HSE06 on r²SCAN geometries predicts that tungsten-doped R3m InGaZnO4 with a dopant concentration of 3.1×10²¹ cm⁻³ (25% of the zinc sites) (ordered uncharged dopants of point symmetry m, crystal with separate gallium and zinc layers, r2SCAN-optimized lattice of the undoped material, spin-orbit effects ignored) (remark: not checked against measurements; another form is close in energy, and other methods may prefer it; the valence band edge is ill-defined) has a shift on doping of the fourth-lowest level into which the valence band edge splits (majority spin) of -0.388 eV, a spectral weight of the fourth-lowest level into which the valence band edge splits (majority spin) of 10 %, a shift on doping of the fifth-lowest level into which the valence band edge splits (majority spin) of -0.337 eV and a spectral weight of the fifth-lowest level into which the valence band edge splits (majority spin) of 10 %. TASK on r²SCAN geometries gives 4H-SiC (P63mc) doped with tellurium to 1.3×10²¹ cm⁻³ (2.78% of the carbon sites) (periodic array of neutral dopants, site beside 4 Si (hexagonal), at the undoped r2SCAN lattice, site symmetry m, no spin-orbit coupling) (remark: not checked against measurements; another form is close in energy, and other methods may prefer it; the valence band edge is ill-defined) a shift on doping of the fourth-lowest level into which the valence band edge splits of 0.529 eV and a spectral weight of the fourth-lowest level into which the valence band edge splits of 20 %.